DFT results

According to SCAN+rVV10, tetragonal BaSr₃In₄P₄ (space group I4mm) (remark: doubtful: it includes the strain energy of another functional's geometry) has a formation energy from the elements of -0.85 eV/atom. According to LAK, rhombohedral BaSr₂CaZr₂Ti₂O₁₂ (space group R3m) (remark: doubtful: it includes the strain energy of another functional's geometry) has a formation energy from the elements of -3.52 eV/atom. At the PET-OMat-S (machine-learned potential) level, orthorhombic Fe₅Ga₃ (space group Cmmm) shows a formation energy from the elements of -0.10 eV/atom. At the SevenNet-l3i5 (machine-learned potential) level, KRhF6 (space group R-3m) shows a formation energy from the elements of -1.89 eV/atom.